Compound  Space group  System  Theory  Remark  Result
SnZr2  Pnma  (001) surface plane, film 9.1 angstroms in thickness  HSE06  doubtful: it includes the strain energy of another functional's geometry  E_surf 1.82 J m-2
NiMn3  I4/mmm  (100) surface plane, film 7.0 angstroms in thickness  PBEsol  doubtful  net magnetic moment μ 0.67 Bohr magnetons per atom
Hf3S4Te2  C2/m  Bi_Hf center (5-fold site), on 1 of 9 sublattice sites  r2SCAN+rVV10  doubtful: the average over energy may be far from the value at the Fermi level itself, and can even change the other way  density of states within about 0.4 eV of the Fermi energy 0.124 states/eV per atom
IrSr3O6  R-3  -  HSE06  not the ground state  unit-cell parameter a 9.807 Å; cell length c 11.41 Å
AgTeCl3F3  Fmm2  -  PET-MAD-S 1.6 (machine-learned potential)  -  highest phonon frequency at q = 0 for the cell used in the calculation 470.6 1/cm
Ag3Al4  R3  neutral Ag-on-Al antisite (site 1 of 2), 28-atom cell, Al-rich  MACE-MPA-0 (machine-learned potential)  -  energy of formation -0.14 eV
ZnRh4Ge2  P4/mmm  In_Zn center, on 1 of 4 sublattice sites  r²SCAN  -  ΔE_sub 1.09 eV
Pd5Se8  I-4m2  neutral Pd-on-Se antisite (3-fold site), 26-atom cell, Pd-rich  OFR2  doubtful: it includes the strain energy of another functional's geometry  energy of formation 0.46 eV